Q: What does rev-vdW-DF2 give for the band of the rock of SiH3 bonded to Ge (2 modes per cell) at the reacting site after the step Si2H6(g) → SiH3* + SiH3* (at neighbouring atoms of two dimers in one row (bare Si and bare Ge)) on otherwise H-passivated Si(001)-(2×1) surface (simulation cell of 2.4 nm²) (remark: the product may have lower forms)?
A: The harmonic wavenumber (intensity-weighted mean) is 487 cm-1.

Q: What does DFT-r2SCAN give for the P_Si-N_O complex in quartz (SiO₂) (P3₂21, no. 154) (charge 0, C1 symmetry, local vibrational mode: the 2nd highest of 3, mostly of atoms other than the defect's N and P, in a phonon gap) (remark: its lab check passed, but had no case like this)?
A: The harmonic wavenumber is 1020 cm-1 and the harmonic wavenumber (¹⁸O in place of ¹⁶O at an O 1.58 Å from the defect's P) is 992 cm-1.

Task: estimate the rev-vdW-DF2 result for the band of the N-H stretch of weakly hydrogen-bonded NH bonded to two Si (one mode per cell) at the reacting site after the step N-MoF5* + NH3 → N-MoF4(NH2)* + HF (earlier: MoF6 binds at N-H and loses F as HF; one surface proton had also moved) on β-Si3N4(0001) with 6.0 NH2 and 6.0 NH per nm² (1.5 nm² cell) (remark: such values missed their lab check in r2SCAN+rVV10; the product may have lower forms).
Answer: harmonic wavenumber 3358 cm-1